Calculated properties

Compound  Symmetry  Theory  Atomic volume [A^3/atom]
La2PdMgSb2O2  P-4m2  MACE-MPA-0 (machine-learned potential)  21.4